* a-InGaZnO₄ cooled at a rate of 3 × 10¹² K/s, Zn atom (bonded to 4 O; 3.35 Å from the defect) at an O vacancy (charge 0; the missing O was bonded to 2 In and 1 Zn; nearest metals In at 1.8 Å, In at 1.9 Å, Zn at 2.0 Å, Ga at 3.0 Å and Zn at 3.4 Å): DFT (r2SCAN) (remark: not checked against measurements; a learned potential made the glass; with the core hole its sign may differ) Zn 1s binding energy shift in the initial-state approximation, relative to the Zn mean in the pristine film 0.30 eV, initial-state Zn 1s core-level shift (CLS) from the same atom's binding energy in the pristine structure -0.05 eV